Within DFT-r2SCAN, Y4FeRuNi2 [No. 139] (-2.25% equibiaxial strain in (110), other strain components zero) is found to have an electronic DOS in a window of about ±0.2 eV centered on the Fermi energy of 0.381 states/eV per atom, an energy relative to the unstrained structure of 14.87 meV/atom and a ⟨σ∥⟩ (tension positive) of -5.852 GPa.

WC-type tungsten mononitride was studied in OFR2, where its electronic DOS in a window of about ±0.2 eV centered on the Fermi energy equals 0.507 states/eV per atom and its Fermi-surface average of vF equals 7.167 10⁵ m/s.

Within DFT-PBEsol, ErFe2Si2 [No. 139] (remark: doubtful: the run may have ended in a false, metastable or unconverged electronic or spin state) is found to have an electronic DOS in a window of about ±0.2 eV centered on the Fermi energy of 2.353 states/eV per atom, a spin polarization near the Fermi level of -74.06 % and a maximum local spin moment of 2.613 Bohr magnetons.

VW2 [I4/mmm] was studied in r²SCAN+SOC, where its electronic DOS in a window of about ±0.2 eV centered on the Fermi energy equals 0.453 states/eV per atom and its Fermi-surface average of vF equals 6.429 10⁵ m/s.